Computed values

compound	space group	functional	result
triclinic Li7SbO6	P1, No. 1	r2SCAN	electron m* at 4° relative to [10−1] 0.63 mₑ; electron effective mass at 24° from the normal to the ac plane 0.71 mₑ; electron m* at 4° relative to [111] 0.74 mₑ
AgPaSe3	C2/m	r2SCAN+rVV10	effective electron mass at 11° to the a direction 7.7 mₑ; effective mass of electrons at an angle of 11° to the normal of the ab plane 8.7 mₑ; electron effective mass along b 12 mₑ
trigonal Ac3Al2CrO9	P-3m1, No. 164	r2SCAN+U	effective mass of conduction electrons within the a–b plane 2.1 mₑ; c-axis electron effective mass 3.2 mₑ
triclinic Mg4CoO5	P-1, No. 2	r2SCAN+U	effective electron mass along a direction 3° from [010] 13 mₑ; electron m* at 16° relative to [111] 26 mₑ